Task: estimate the HSE06 hybrid DFT result for an O vacancy with 2 N in place of 2 O beside it near the interface of orthorhombic Hf0.5Zr0.5O2(100) on amorphous Al2O3 (0.0 Å deep in a-Al$_{2}$O$_{3}$, measured from interface 1) (remark: one site in one model; a metastable level; the defect moves or rebonds away from this site; includes a wider rearrangement of the stack; this method missed its lab check).
Answer: transition level above valence band of orthorhombic Hf0.5Zr0.5O2 (+1/0) 2.74 eV